DFT results

Q: What does r2SCAN+rVV10 give for the reaction N-H* + TiF4 → N-TiF3* + HF (first ligand exchange) on β-Si3N4(0001) terminated with 6.0 NH2 and 6.0 NH groups per nm² (lateral cell size 1.50 nm²)?
A: The highest occupied orbital energy E_HOMO of the unreacted slab (vacuum level at zero) is -4.24 eV, the E_LUMO of the slab vs. vacuum (before the step) is -0.54 eV and the change in outward dipole moment per cell from the initial surface to the transition state is -0.62 e Å.

Task: estimate the HSE06-D3(BJ)//r2SCAN+rVV10 result for the etch step (*Si)2SiF2 + Br2(g) → (*Si)SiBrF2 + *SiBr (Br2 breaking the Si-Si back bond; once the site has reacted with 1 F2) on Si(100)-(2×1), with one F on each dimer atom (1.18 nm² cell) (remark: not checked against measurements).
Answer: E_ads = E(surface + reactant) − E(surface) − E(reactant) -0.28 eV, energy of reaction (infinitely separated reactants to product) -1.45 eV and E(product) − E(separated reactants) at the best site found -1.50 eV

Q: What does PBEsol on r2SCAN geometries give for Au on C's site in Ti2AlC in P63/mmc (remark: not checked against measurements)?
A: The heat of solution of gold (references: bulk Au, diamond-phase carbon) is 6.12 eV.

Q: What does DFT (r2SCAN) give for an ordered alloy with C on 1 of 8 Al sites in AlN in P63mc (wurtzite structure, neutral Al7CN8 cell of symmetry Cm) (remark: good to about 1 Å³)?
A: The (V_alloy − V_host) per C atom is -5.5 Å3.

Q: What does DD-RSH-CAM give for a La-on-Pb substitution (La_Pb) in B1 lead monosulfide (remark: a further charge may be stable; this method missed its lab check)?
A: The highest stable charge state is 1 e and the minimum stable charge q_min is 0.00 e.

Task: estimate the hybrid DFT (HSE06) result for interstitial H complexed with an O vacancy (H_i–V_O) in zircon (ZrSiO4) (charge -2, spin 1/2, about C1 symmetry, nucleus: O with 1 Si at 1.62 Å and 2 Zr at 2.10 to 2.29 Å, 2.29 Å from the atom with the most spin).
Answer: ¹⁷O A-tensor eigenvalue of smallest magnitude -0.32 MHz, ¹⁷O A-tensor eigenvalue of intermediate magnitude -0.70 MHz, ¹⁷O principal hyperfine coupling constant (largest in magnitude) -10.5 MHz and core contribution to the ¹⁷O Fermi contact term 2.12 MHz

Q: What does BEEF-vdW on rev-vdW-DF2 geometries give for an ordered monolayer of the sulfonic acid C18H38O3S (R-SO3H → RSO3* + ½ H2, R = octadecyl) on bare Ag(111) (4.63 molecules per nm², 1 per cell) (remark: not checked against measurements)?
A: The energy change per molecule on reaction of the gas with the uncoated surface (negative if energy is released) is -1.60 eV and the work function of the unfunctionalized surface is 4.64 eV.

Task: estimate the DD-r2SCAN + one-dimensional multiphonon theory with HSE06 coupling result for interstitial H complexed with a Ge substitutional (H_i–Ge_C) in carbon (C) in Fd-3m (total spin moment of 1 μB in the 0 charge state and 0 μB in the -1 charge state, with a metastable structure in the 0 charge state) (remark: the pair isn't bound at some charges; other routes probably dominate; such values missed their lab check badly, and real capture can be far faster).
Answer: σn(T = 300 K) for direct multiphonon capture of an electron at a defect of charge 0 2e-24 cm²